the antipolar Pbca phase of ZrO2 with Sr and Ta substituted on 6.25% and 12.5% of the cation sites, respectively (stress-free, one quasi-random Zr26Ta4Sr2O64 cell) was studied in LDA (remark: not checked against measurements), where its shortest axis of the pseudocubic unit cell equals 4.999 Å, its intermediate-length cell edge in the pseudocubic setting equals 5.042 Å and its max(apc, bpc, cpc) equals 5.221 Å.
An O atom (bonded to 1 Ga and 2 Zn; 2.96 Å from the defect) at interstitial H (charge -1; as H on metal; nearest metals Zn at 1.6 Å, Zn at 1.7 Å, Ga at 2.7 Å, Zn at 3.0 Å and Ga at 3.5 Å) in a-Ga-Zn-O (cation ratio Ga:Zn = 1:2) was studied in LAK on r2SCAN geometries (remark: such values missed their lab check; a learned potential made the glass; usually not the lowest form at this charge; includes a lasting rearrangement of the glass), where its nuclear quadrupole coupling constant C_Q of ¹⁷O equals 4.51 MHz.